DFT-PBEsol run on Si(111) with a full monolayer of Cl in on-top sites, band of the Si-Cl stretch of Cl bonded to Si (mixed with the motion of the slab's own bonds; one mode per cell), 1.2 nm² supercell (remark: not checked against measurements; rough, from few k-points) finished: in-plane IR intensity per cell (x + y) = 0.0 km/mol
rev-vdW-DF2 run on amorphous SiO2 surface with 4.1 OH groups per nm², band of the N-C stretch of CH2 bonded to C and N (mixed with the N-C stretch of CH3 bonded to N; skeletal bend at Hf bonded to two N and two O; 2 modes per cell) at the reacting site after the step O-H* + O-Hf(NEtMe)3* → (O)2Hf(NEtMe)2* + HNEtMe (earlier: Hf(NEtMe)4 binds at O-H and loses NEtMe as HNEtMe), 1.5 nm² supercell (remark: not checked against measurements; one small patch, and a learned potential made the glass; the product may have lower forms) finished: IIR per cell (E ⊥ surface) = 6.2 km/mol